| Formula | Space group | System | Theory | Remark | ¹¹⁹Sn isotropic hyperfine parameter [MHz] | Anisotropic part (A∥ − a)/2 of the ¹¹⁹Sn hyperfine interaction [MHz] |
|---|---|---|---|---|---|---|
| rutile SnO2 | P42/mnm | (Zn_Sn–Sb_Sn) defect complex, charge +1, spin 1, about C1 symmetry, nucleus: Sn with 6 O at 2.00 to 2.14 Å, 2.14 Å from the atom with the most spin | hybrid DFT (HSE06) | the isotropic part lacks core polarization | 71.6 | 2.66 |